Computed values

PdAuAg4 in C2/m, (100) surface, 8.5 Å film
functional: PET-OMat-S (machine-learned potential)
surface energy: 0.90 J/m2

tetragonal Cl3 Fr1 Tl2(100) in I4/mmm, tetragonal, d_slab = 7.0 Å
functional: PET-MAD-S 1.6 (machine-learned potential)
surface energy: 0.21 J/m2

orthorhombic ordered PbS0.75Se0.25(100) in Pmmn, orthorhombic, d_slab = 10.5 Å
functional: PET-OMAD-S (machine-learned potential)
surface energy: 0.54 J/m2

trigonal Ni1 O6 Sr1 Te1(11-20) in P312, trigonal, d_slab = 5.0 Å
functional: LDA+U+SOC
remark: doubtful: it includes the strain energy of another functional's geometry
surface energy: 1.32 J/m2

monoclinic Ca3 Ga2 Ge4(010) in C2/m, monoclinic, d_slab = 6.1 Å
functional: HISS
remark: doubtful: it includes the strain energy of another functional's geometry
surface energy: 0.89 J/m2

hexagonal Pt1 Sc3 Si2 Zn3(10-10) in P-62m, hexagonal, d_slab = 22.5 Å
functional: r²SCAN+SOC
remark: doubtful: it includes the strain energy of another functional's geometry
surface energy: 1.63 J/m2

rhombohedral Pt3 Ti2 Zn2(0001) in R-3m, rhombohedral, d_slab = 19.9 Å
functional: r2SCAN meta-GGA
surface energy: 0.95 J/m2

monoclinic Fe2 Ni5(100) in C2/c, monoclinic, d_slab = 10.9 Å
functional: r²SCAN+rVV10
remark: doubtful: it includes the strain energy of another functional's geometry
surface energy: 2.89 J/m2

orthorhombic Ge3 Pt2 W1(110) in Pmc21, orthorhombic, d_slab = 10.1 Å
functional: PET-OMAD-S (machine-learned potential)
surface energy: 1.62 J/m2

rhombohedral Ag2 Ga1 Sc4 Zn1(11-20) in R-3m, rhombohedral, d_slab = 7.1 Å
functional: HSE06 hybrid DFT
remark: doubtful: it includes the strain energy of another functional's geometry
surface energy: 1.33 J/m2

orthorhombic Ir5 Ta1(010) in Cmmm, orthorhombic, d_slab = 17.4 Å
functional: HSE03
remark: doubtful: it includes the strain energy of another functional's geometry
surface energy: 2.97 J/m2

Pb3Sn2Se5 in R-3m, (11-20) surface, 4.3 Å film
functional: r2SCAN meta-GGA
surface energy: 0.18 J/m2